## gallium arsenide, Os_{Ga} center, N↑ − N↓ equivalent to 1 μB at q = 0 and 2 μB at q = -1
HSE06 results
remark: the spin is unsure; such values missed their lab check
PL FWHM (0 K, hole capture, initial charge -1): 0.12 eV

## wurtzite cadmium selenide [P6_3mc, hexagonal], Pb_{Cd} center
G0W0@r2SCAN + r2SCAN+rVV10 relaxation energies results
remark: spin-orbit coupling matters here, and is left out; not converged with the cell's size; not checked against measurements
(1+/0) donor level above the valence band: 0.77 eV

## hafnium diboride [P6/mmm, hexagonal], iron diffusing interstitially
r²SCAN results
remark: a structure wasn't relaxed in its final electronic state
Bader charge on Fe at the saddle point: -0.35 e
transition-state iron magnetic moment: 0 μ_B
relaxation volume ΔV_rel at the transition state: 17.5 Å^3
closest Fe-B contact in the saddle-point configuration: 1.95 Å
closest Fe-Hf contact in the saddle-point configuration: 1.98 Å

## reaction TiCpCl3* → Ti(cyclo[CCHCHCHCH])Cl3* + H* on Al-terminated γ-TiAl(110) precovered with 5.8 C2H5 per nm², supercell area of 1.37 nm²
harmonic transition-state theory on r2SCAN+rVV10//rev-vdW-DF2 results
remark: the same calculation in rev-vdW-DF2 missed its lab check on clean surfaces' barriers; the surface itself rearranges; may include a further rebuilding of the surface; the slab's lower magnetic state isn't used; may be too fast, as any rise to the separated fragments isn't counted
log10 of the forward rate constant in s⁻¹ at 200 °C: -16.1
log10 of the forward rate constant in s⁻¹ at 300 °C: -11.2
log10 of the forward rate constant in s⁻¹ at 400 °C: -7.8
log10(reaction probability per collision from the gas) at 300 °C, site blocking by the layer ignored: -23.5

## α-In2Se3-type monolayer of AlGaS2Se with S-Al-Se-Ga-S stacking from the bottom, whole-cell coherent switching with frozen lattice, polar form: 4-fold metal down
r2SCAN+rVV10 results
remark: not checked against measurements
polarization switching barrier starting from the polar form: 10.42 meV per 5-atom cell
reversed-to-polar switching barrier: 354.56 meV per 5-atom cell

## indium gallium zinc oxide [R3m, rhombohedral], Fe_{Ga} center, RTA at 300 K, ordered configuration, 1×10²⁰ cm⁻³ defects in the +1 charge state with 4 unpaired electrons each, without scattering by free carriers
PBEsol (partly with r2SCAN force constants) + T-matrix and Boltzmann transport results
remark: the same calculation in r2SCAN missed its lab check on dopants that give free carriers; the defect's scattering is probably a little low; leaves out scattering by the defect's spin or reorientation; the change in the bonds probably reaches beyond the atoms calculated; the real, disordered material conducts heat much less well
phonon mean free path Λ corresponding to a normalized cumulative thermal conductivity of 50%: 170 nm

## monoclinic HfO2 [P21/c], Si on Hf's site next to a vacancy of O, on the O site with 3 Hf neighbours at a mean 2.08 Å, net spin 1 μB at charge -1 and 0 μB at charge -2
HSE06 results
remark: such values missed their lab check
Franck–Condon relaxation energy in charge state -1 after a vertical transition from charge state -2: 0.82 eV
Huang–Rhys factor in charge state -1, starting from the geometry of charge state -2: 23
effective phonon frequency ħΩ for charge state -1 in the -1/-2 configuration coordinate diagram: 27 meV
Franck–Condon relaxation energy in charge state -2 after a vertical transition from charge state -1: 0.74 eV
Huang–Rhys factor in charge state -2, starting from the geometry of charge state -1: 21
effective phonon frequency ħΩ for charge state -2 in the -1/-2 configuration coordinate diagram: 26 meV

## Si-N bond breaking by acid hydrolysis (H3O⁺ in water, Si3N4 cluster model Si(OH)3-NHSiH3), 6 additional explicit H₂O, etchant at 1 mol L⁻¹, associative reaction path
ωB97M-V/SMD//B3LYP-D4 results
remark: this method missed its lab check
electronic energy of the reactant complex relative to the isolated reactants: -58.2 kJ mol⁻¹
E_el(TS1, Si-O formation) − E_el(separated reactants): -42.9 kJ mol⁻¹
electronic energy of the adduct intermediate relative to the separated reactants: -63.8 kJ mol⁻¹
E_elec(TS2, Si–N breaking and H transfer) − E_elec(separated reactants): -38.9 kJ mol⁻¹
electronic energy of the exit-channel complex relative to the separated-reactant asymptote: -107.5 kJ mol⁻¹

## amorphous In-Ga oxide (In:Ga = 1:2), O atom (bonded to 1 In and 2 Ga; 2.69 Å from the defect) (the higher in coupling of 2 such) at an O vacancy holding one H (charge +1; as H on metal; the missing O was bonded to 3 Ga; nearest metals Ga at 1.9 Å, Ga at 2.3 Å, Ga at 2.7 Å, Ga at 2.9 Å and Ga at 2.9 Å)
HSE06 on r2SCAN geometries results
remark: such values missed their lab check; a learned potential made the glass
¹⁷O quadrupolar coupling constant C_Q: 4.46 MHz

## CH2CHCH2 adsorbed on Si-terminated PtSi(011) (axes b < a < c) precovered with 15.8 Si per nm², supercell area of 1.58 nm²
r2SCAN+rVV10//rev-vdW-DF2 results
remark: the same calculation in rev-vdW-DF2 missed its lab check on clean surfaces; the surface itself rearranges; the search may have missed a lower arrangement of the layer
formation energy referenced to gas-phase CH4 and H2: 1.99 eV
adsorption energy difference from the bare surface (positive if weaker): 0.24 eV

## amorphous In-Ga-Zn-O (In:Ga:Zn = 3:2:1), In atom (bonded to 5 O; 3.84 Å from the defect) at an O vacancy holding one H (charge +1; as H on metal; the missing O was bonded to 1 In, 2 Ga and 1 Zn; nearest metals Ga at 1.8 Å, In at 2.0 Å, Ga at 2.6 Å, Zn at 3.1 Å and Ga at 3.2 Å)
HSE06 on r2SCAN geometries results
remark: such values missed their lab check, which had only other elements; a learned potential made the glass
¹¹⁵In NQCC (C_Q): -240 MHz

## gas-phase reaction TaH3(CH3O)2 + H2 → TaH4(CH3O) + CH3OH
r2SCAN-D4//ωB97X-D3(BJ) results
remark: the same calculation in ωB97M-V missed its lab check on activation energies; the saddle lies below the separated products
activation enthalpy at 298 K relative to the separated reactants on the singlet surface: 137.2 kJ mol⁻¹

## H interstitial near the o-Hf0.5Zr0.5O2(100)/a-Al2O3 interface, 1.4 Å into the orthorhombic Hf0.5Zr0.5O2 from interface 1, bonded to 1 O + 1 Zr at charge +1, bonded to 2 Hf + 1 Zr at charge -2
HSE06 results
remark: one site in one model; one charge is only metastable; this method missed its lab check; includes rebonding
ε_vert(-2 → -1) − E_VBM(orthorhombic Hf0.5Zr0.5O2): 4.72 eV
Franck-Condon relaxation energy in charge state -1 after the vertical transition from -2: 1.18 eV
mass-weighted displacement ΔQ between charge states -1 and -2: 9.0 amu^½ Å

## dissociative electron attachment to gas-phase TeCl(NiPr2) producing TeCl⁻ and NiPr2
ωB97M-V//ωB97X-D3(BJ) results
remark: not checked against measurements
thermochemical threshold E_th(0 K): -0.35 eV

## additional niobium atom in the amorphous W39Si23N38 matrix, largest interstitial voids as initial sites, relaxed, arithmetic mean over sites
PBEsol on r2SCAN geometries results
remark: the same calculation in r2SCAN missed its lab check; a learned potential made the glass; the glass settled further at some sites; other atoms move most in some hops; single hops understate the barrier to diffusion
migration barrier of the lowest-energy single hop, relative to its starting site: 1.84 eV

## α-quartz silica, K_{i}-B_{Si}, charge +1, spin 1/2, about C1 symmetry, nucleus: Si with 4 O at 1.59 to 1.65 Å, 1.65 Å from the atom with the most spin
PBEsol on HSE06 geometries results
remark: the isotropic part lacks core polarization
Si-29 contact hyperfine constant: 35.8 MHz
²⁹Si anisotropic HFCC A_aniso (A∥ = A_iso + 2A_aniso): -0.79 MHz

## a-InZnO (In:Zn = 5:1), O atom (bonded to 4 In; 3.12 Å from the defect) at an O vacancy (charge 0; the missing O was bonded to 1 In and 2 Zn; nearest metals Zn at 1.6 Å, Zn at 1.6 Å, In at 1.8 Å, In at 3.1 Å and In at 3.6 Å)
r²SCAN results
remark: such values missed their lab check; a learned potential made the glass; the sign means little, as η is near 1
¹⁷O quadrupolar coupling constant C_Q: -1.57 MHz
η_Q: 0.99

## AbbA AcB-stacked antiparallel heterobilayer of CdCl2 on GaSe, stacking order: bottom → top, anions: uppercase, in-plane lattices: strained to match
optB86b-vdW results
remark: not checked against measurements
electrostatic potential of the top vacuum region relative to the bottom one: 15.4 mV

## bare θ-TaN(0001), ending in Ta, ordered monolayer of the phosphonic acid C12H27O3P (R-PO(OH)2 → RPO3H* + ½ H2, R = dodecyl)
BEEF-vdW on rev-vdW-DF2 geometries results
remark: not checked against measurements; the uncoated surface has a lower, rebuilt form; a small difference, which magnifies errors; at one density or more, a head's P has sunk onto the metal, so it's no plain phosphonate; at one density or more, a packing with broken molecules is lower, so the layer may not last; at one density or more, a proton has passed between the heads, so the equation gives their average form
reaction energy per additional molecule as coverage goes from 3.84 to 4.48 nm⁻² (negative if favourable): -2.4 eV

## freestanding (011)-oriented Hf0.5Zr0.5O2 thin film 8 cation layers thick, cut from the ferroelectric orthorhombic Pca2_1 phase, polarization along the c axis, alternating Hf/Zr layers, coverage of 3 NH3 per 37 Å² on each surface
r2SCAN+rVV10 results
remark: not checked against measurements; includes the effect of the field from its faces' net charge; it may have no barrier to the lower form; only metastable
ΔE above the lowest-energy configuration found for the same film: 11 meV per cation

## amorphous In-Ga-Zn oxide (In:Ga:Zn = 1:3:6), Zn atom (bonded to 4 O at 1.96 to 1.99 Å), defect-free, quenched sample 7
r²SCAN results
remark: such values missed their lab check; a learned potential made the glass
C_Q(⁶⁷Zn): -11.8 MHz
η_Q: 0.69

## the reaction CC(O)O* → CO2* + C* on Ru(10-15) precovered with 14.8 O per nm², 1.35 nm² cell
optB88-vdW//rev-vdW-DF2 results
remark: the same calculation in rev-vdW-DF2 missed its lab check on clean surfaces' barriers; the surface itself rearranges; the layer rearranges into a higher form than its reference, and a lower one may exist; the search may have missed a lower arrangement of the layer
reverse activation barrier from the separately adsorbed products: 2.16 eV

## SiC (polytype 4H, P63mc) with 7.6×10²⁰ cm⁻³ of S impurities at 1.56% occupancy of the Si sublattice, supercell with periodic neutral dopants, hexagonal site, 4 nearest-neighbour C, lattice vectors of the undoped host (r2SCAN), site symmetry m, scalar-relativistic (no SOC)
LAK on r2SCAN geometries results
remark: not checked against measurements; another form is close in energy, and other methods may prefer it
conduction band velocity normalized to the undoped band's at the level one electron per dopant would reach (corrected for the dopant array's band folding): 1.03
spectral weight retained by the unfolded CB at the energy that one electron per dopant would fill it to: 78 %
S character of the conduction band at the Fermi level corresponding to one electron per dopant: 2.5 %
projected weight of the undoped conduction band on the atom to be replaced, at the level one electron per dopant would reach: 1.2 %

## F_i defect in amorphous In-Ga-Zn oxide, cation ratio In:Ga:Zn = 2:1:2, site where it relaxes to a fluoride ion in the -1 charge state, F coordinated to two Zn (1.94, 2.15 Å) and one In (2.36 Å), Fermi level at the CBM, referenced to ½F2
DD-PBE0 results
remark: a learned potential made the glass; not checked against measurements; one site in one model; includes a lasting rearrangement of the glass
E^f (q = -1): -3.65 eV